Calculated properties

formula, space group, system, method, result
C1 N4 Si2, "Aea2, no. 41", Bi substituting for C (Bi(C)), r²SCAN, Bi–N nearest-neighbour bond length for charge 0 2.05 Å; off-centre displacement of the Bi atom at charge 0 1.20 Å; Bi–N nearest-neighbour bond length for charge -1 2.03 Å; off-centre displacement of the Bi atom at charge -1 1.08 Å; Bi–N nearest-neighbour bond length for charge -2 2.09 Å; off-centre displacement of the Bi atom at charge -2 1.33 Å
Al7BN8, Cm, "Bi on Al's site, an ordered alloy, on the 4b site with 4 N neighbours at a mean 1.88 Å", r²SCAN, Bi–N nearest-neighbour bond length for charge +1 2.09 Å; off-centre displacement of the Bi atom at charge +1 0.13 Å; Bi–N nearest-neighbour bond length for charge 0 2.14 Å; off-centre displacement of the Bi atom at charge 0 0.17 Å; Bi–N nearest-neighbour bond length for charge -1 2.19 Å; off-centre displacement of the Bi atom at charge -1 0.24 Å
Al3 N4 Y1, "Cm, no. 8", "Bi substituting for Y (Bi(Y)), atomically ordered alloy", DD-RSH-CAM, Bi–N nearest-neighbour bond length for charge +2 2.04 Å; off-centre displacement of the Bi atom at charge +2 0.04 Å; Bi–N nearest-neighbour bond length for charge +1 2.11 Å; off-centre displacement of the Bi atom at charge +1 0.06 Å; Bi–N nearest-neighbour bond length for charge 0 2.17 Å; off-centre displacement of the Bi atom at charge 0 0.07 Å